Computed values

Calculations on a substitutional Cu impurity at the vanadium site in tetragonal Ta2VO6 (P42/mnm) (1 of 4 replaced) with r2SCAN+rVV10 (remark: not the ground state) yield a substitution energy of 3.06 eV.
With LAK, we obtain for a substitutional S impurity at the Se site (site 3 of 3) in trigonal ZrMoSe3Te (P3m1) (1 of 12 replaced) (remark: doubtful: it includes the strain energy of another functional's geometry) a substitution energy of -0.64 eV.
Calculations on a substitutional W impurity at the Cu site in auricupride (AuCu3) (1 of 24 replaced) with PET-OMAD-S (machine-learned potential) yield a substitution energy of 1.99 eV.
Calculations on In substituting for Sn in SrCaNi4Sn2 (P-6m2) (1 in 8) with SevenNet-l3i5 (machine-learned potential) yield a substitution energy of 0.63 eV.
Calculations on a substitutional S impurity at the Se site (next to 1 Cd, 2 Hg and 1 Zn) in monoclinic Cd2HgZn3Se6 (Cm) (1 of 18 replaced) with r2SCAN+SOC (remark: doubtful: it includes the strain energy of another functional's geometry) yield a substitution energy of -0.10 eV.
With DFT (r2SCAN), we obtain for a substitutional W impurity at the Ge site in α-cristobalite GeO2 (P41212) (1 of 8 replaced) a substitution energy of 1.73 eV.
Calculations on a substitutional Sc impurity at the Pd site (site 2 of 2) in TiAl3-type Pd3In (I4/mmm) (1 of 24 replaced) with PET-OMAD-S (machine-learned potential) yield a substitution energy of -1.42 eV.
Calculations on a substitutional S impurity at the P site in tetragonal In4N2PAs (P-42m) (1 of 4 replaced) with DFT (r2SCAN) yield a substitution energy of -1.16 eV.
With hybrid DFT (HSE06), we obtain for a substitutional Cd impurity at the Si site in tetragonal Nb3Si2 (P4/mbm) (1 of 12 replaced) a substitution energy of 2.78 eV.
Calculations on a substitutional Bi impurity at the W site in orthorhombic W2MoReS8 (Imm2) (1 of 4 replaced) with r2SCAN+rVV10 yield a substitution energy of 6.04 eV.
Calculations on a substitutional Pd impurity at the Si site in hexagonal YSi2 (P6/mmm) (1 of 16 replaced) with BEEF-vdW yield a substitution energy of -2.68 eV.
Calculations on a substitutional I impurity at the Te site (site 2 of 2) in triclinic BiTe2Br4 (P-1) (1 of 8 replaced) with DFT (LDA) (remark: doubtful: it includes the strain energy of another functional's geometry) yield a substitution energy of -0.17 eV.